Simulation summary

Formula & Space group & Functional & Depth of the n-type pinning level below the bottom of the conduction band [eV] \\
\hline
Na$_4$P$_2$Se$_6$ & Cmce & the study of doping limits (r²SCAN+rVV10, against HSE06's band edges) & 0.52 \\